Simulation summary

Task: estimate the scalar-relativistic LDA result for an isolated pair of neutral Ru and Os atoms (lowest electronic state found, classical scattering by the repulsive part of the potential, by centre-of-mass energy) (remark: not checked against measurements).
Answer: momentum-transfer cross section at 100 eV 4.70 Å², momentum-transfer cross section at 300 eV 3.26 Å², momentum-transfer cross section at 1000 eV 1.97 Å² and momentum-transfer cross section at 3000 eV 1.11 Å²

Task: estimate the scalar-relativistic LDA result for a single gas-phase pair of neutral He and Ge atoms (lowest electronic state found, classical scattering, repulsive part of the potential, vs. center-of-mass energy) (remark: not checked against measurements).
Answer: momentum-transfer cross section at 100 eV 1.33 Å², momentum-transfer cross section at 300 eV 0.632 Å², momentum-transfer cross section at 1000 eV 0.240 Å² and momentum-transfer cross section at 3000 eV 0.0871 Å²

Q: What does scalar-relativistic r2SCAN give for a single gas-phase pair of neutral K and Kr atoms (lowest electronic state found, classical scattering, repulsive part of the potential, vs. center-of-mass energy) (remark: not checked against measurements)?
A: The momentum-transfer cross section at 100 eV is 4.53 Å², the momentum-transfer cross section at 300 eV is 2.53 Å², the momentum-transfer cross section at 1000 eV is 1.20 Å² and the momentum-transfer cross section at 3000 eV is 0.576 Å².

Task: estimate the scalar-relativistic ωB97M-V result for a single gas-phase pair of neutral Ti and Zr atoms (lowest electronic state found, classical scattering, repulsive part of the potential, vs. center-of-mass energy) (remark: not checked against measurements).
Answer: momentum-transfer cross section at 100 eV 3.87 Å², momentum-transfer cross section at 300 eV 2.43 Å², momentum-transfer cross section at 1000 eV 1.31 Å² and momentum-transfer cross section at 3000 eV 0.647 Å²